Calculated properties

(101) surface of α-cristobalite SiO2 with 4.9 Q³ silanols/nm², band of the bend of OH bonded to Si (mixed with the Si-O stretch of OH bonded to Si; one mode per cell) at the reacting site before the step O-HfCl3* + H2Se → O-HfCl2(SeH)* + HCl (earlier: HfCl4 binds at O-H and loses Cl as HCl), 1.6 nm² per periodic cell | HSE06-D3(BJ) (remark: not checked against measurements) | infrared intensity (per cell, field normal to the surface): 53 km/mol
dimerized Si(100) slab (2×1 reconstruction, one terminal H per dimer atom), band of the symmetric N-C stretch of CH2 bonded to C and N (mixed with the antisymmetric Hf-N stretch of N bonded to two C and Hf; skeletal bend at N bonded to two C and Hf; the lower in wavenumber of 2 such; one mode per cell) at the reacting site after the step Si-H* + Hf(NEt2)4 → Si-Hf(NEt2)3* + HNEt2, 1.2 nm² per periodic cell | DFT (PBEsol) (remark: not checked against measurements; the product may have lower forms; rough, from few k-points) | infrared intensity (per cell, summed over both in-plane directions): 30 km/mol